Computed values

| compound | symmetry | observed | theory | remark | result |
|---|---|---|---|---|---|
| cubic SrLaAlSiO6 | F-43m, cubic | - | HSE06 hybrid DFT | - | calculated minimum direct energy gap 5.94 eV; calculated band gap including spin-orbit coupling 5.94 eV; theoretical density 6.09 g/cc; E_compound − E_competing phases 123 meV atom⁻¹ |
| tetragonal BeCdGe2As4 | I-4, tetragonal | - | HSE06 hybrid DFT | - | calculated minimum direct energy gap 1.10 eV; theoretical density 5.24 g/cc; E_compound − E_competing phases 41 meV atom⁻¹ |
| monoclinic Hg3Ga2S2Cl4 | C2/m, monoclinic | - | HSEsol | - | calculated minimum direct energy gap 3.40 eV; calculated band gap including spin-orbit coupling 3.28 eV; theoretical density 5.38 g/cc; E_compound − E_competing phases -15 meV atom⁻¹ |
| monoclinic RbPrSe4 | C2, monoclinic | - | HSE06 hybrid DFT | 4f levels left out | calculated minimum direct energy gap 1.72 eV |
| rhombohedral monocalcium aluminate | R3m, rhombohedral | - | r2SCAN meta-GGA | - | calculated minimum direct energy gap 3.47 eV |
| 3C-silicon carbide | F-43m, cubic | smallest direct gap 6.0 eV (3C, 298 K) | HSE06 hybrid DFT | - | calculated minimum direct energy gap 5.73 eV |
| tetragonal SnGe2O6 | P4_2/mnm, tetragonal | - | HSE06 hybrid DFT | - | calculated minimum direct energy gap 3.21 eV; calculated band gap including spin-orbit coupling 3.22 eV |
| monoclinic oxygen monofluoride | C2, monoclinic | - | HSE06 hybrid DFT | - | calculated minimum direct energy gap 5.33 eV |
| monoclinic Bi2Cu3PdO7 | P2/m, monoclinic | - | r2SCAN meta-GGA | - | calculated minimum direct energy gap 0.53 eV; calculated band gap including spin-orbit coupling 0.51 eV |
| hexagonal Rb2LiSb | P6_3/mmc, hexagonal | - | HSE06+D3 | - | calculated minimum direct energy gap 1.26 eV; theoretical density 3.61 g/cc; E_compound − E_competing phases 76 meV atom⁻¹ |
| rhombohedral ScSbSe3 | R3m, rhombohedral | - | HSE06 hybrid DFT | - | calculated minimum direct energy gap 1.39 eV |
| rhombohedral Mg3W2Mo3N10 | R3m, rhombohedral | - | HSE06 hybrid DFT | - | calculated minimum direct energy gap 1.28 eV |
| triclinic LiCu4B10C10N10I5 | P1, triclinic | - | HSE06 hybrid DFT | - | calculated minimum direct energy gap 0.80 eV; calculated band gap including spin-orbit coupling 0.80 eV |
| CsNbW2Se6 | P-62m | - | HSE06 hybrid DFT | - | calculated minimum direct energy gap 1.58 eV |
| rhombohedral dysprosium orthogallate | R3m, rhombohedral | - | HSE06 hybrid DFT | 4f levels left out | calculated minimum direct energy gap 4.67 eV; calculated band gap including spin-orbit coupling 4.53 eV |
| NiPtO3 | P21/c | - | HSE06 hybrid DFT | - | calculated minimum direct energy gap 3.17 eV |